Calculated properties

Mo(110), with half a layer of O in threefold hollows (2×1), Co atom (in C12H10Co2O6; bonded to 4 C and Co, and to 2 Mo of the surface) of reacted dicobalt hexacarbonyl tert-butylacetylene (rearranged), coverage 0.55 per nm² by r2SCAN+rVV10 (remark: other products may be lower) → shortest Co–C bond length 1.74 angstrom, distance from Co to its farthest bonded C neighbor 1.98 angstrom, internuclear distance of the cobalt-cobalt bond 2.55 angstrom, shortest Co–Mo bond length to the surface 2.88 angstrom, length of the longest bond from cobalt to surface molybdenum 2.98 angstrom, z coordinate relative to the highest non-hydrogen atom of the slab without adsorbate 1.5 angstrom